First-principles data

When the (110) surface of Sc4HfRu [P4/mmm] (6.8 Å film) is calculated with HSE06 (remark: doubtful: it includes the strain energy of another functional's geometry), the E_surf is 1.6 J/m2.
We ran r²SCAN+SOC on the (11-20) facet of BaAgP [P6_3/mmc] (thickness t = 6.6 Å) and found that its E_surf is 0.9 J/m2.
When the (0 1 0) facet of MoSi3C4 [Cm] (thickness t = 7.7 Å) is calculated with r2SCAN, the E_surf is 2.2 J/m2.
We ran r²SCAN+SOC on the (1 0 0) facet of Zn2In3 [P4/mbm] (thickness t = 3.6 Å) and found that its E_surf is 0.6 J/m2.